First-principles data

At the rev-vdW-DF2//r2SCAN+rVV10 level, the reaction O-H* + SiMe3(OMe) → O-SiMe3* + MeOH (first ligand exchange) on OH-terminated amorphous SiO2 (4.1 OH/nm²) (1.45 nm² surface cell) (remark: r2SCAN+rVV10 missed its lab check on barriers; one patch of a glass that a learned potential made) shows an activation barrier from the adsorbed state of 1.41 eV, a transition-state energy relative to the separated reactants of 0.43 eV, a reverse activation energy from the adsorbed products of 1.19 eV and a maximum uphill energy along the full pathway through desorption, from any state to any later one of 1.41 eV.
At the RPBE//r2SCAN+rVV10 level, the etch step (*Si)2(*SiH)SiH + HCl(g) → (*Si)2SiHCl + *SiH2 (HCl breaking the Si-Si dimer bond; doped with P; P in place of a subsurface Si, two bonds from the site) on silicon (100) surface in the 2×1 reconstruction with one hydrogen atom at each end of every dimer (1.18 nm² surface cell) (remark: r2SCAN+rVV10 missed its lab check on barriers; a state is metallic, and so sensitive to the k-mesh; for very heavy doping, and the dopant's effect is uncertain by about 0.1 eV) shows an energy barrier from the adsorbed reactants to the transition state of 1.32 eV, a transition-state energy relative to the separated reactants of 1.41 eV, a back-reaction barrier of 1.65 eV and an overall forward barrier (maximum energy rise between any two states in reaction order) of 1.41 eV.